First-principles data

Calculations on a freestanding (111)-oriented film of cubic ZrO2 (P-43m, 8 cation layers thick) (uncovered surfaces, symmetry kept fixed) with one-shot HSE06 on r2SCAN+rVV10 orbitals and geometries (remark: not checked against measurements; keeps its phase only while its symmetry is held; the k-mesh can miss a band edge) yield a bulk-based electron affinity of the surface with the higher vacuum level of 2.52 eV and an electron affinity E_vac − EC (bulk EC, lower of the two faces' vacuum levels) of 2.44 eV.

Calculations on a substrate-free HfO2 film with a thickness of 8 cation layers, cut parallel to the (111) plane of the polar Pca21 crystal (polarized along c, with OH⁻ and H⁺ bound to the positive and negative surfaces respectively, each at a coverage of 1 per 45 Å²) with one-shot HSE06 on r2SCAN+rVV10 orbitals and geometries (remark: not checked against measurements; sensitive to the arrangement of H; the k-mesh can miss a band edge) yield a depth of the bulk conduction band minimum below the vacuum level of the positive polar face of 1.65 eV and an electron affinity of the P− face measured from the bulk EC of 0.94 eV.

Calculations on a freestanding (-101)-oriented monoclinic Hf0.5Zr0.5O2 (P21/c) thin film with a thickness of 8 cation layers (layer-by-layer Hf/Zr alternation, 1 O per surface exchanged for Cl (2 Cl per O) in a 35 Å² cell) with r2SCAN+rVV10 (remark: not checked against measurements; the k-mesh can miss a band edge) yield a mean electron affinity χ of the two faces, referenced to the bulk conduction band minimum of 4.72 eV.